compound	symmetry	functional	mean atomic volume [Å³/atom]
ordered Ba0.5Sr0.5Ge3	P-6m2, hexagonal	r²SCAN	24.9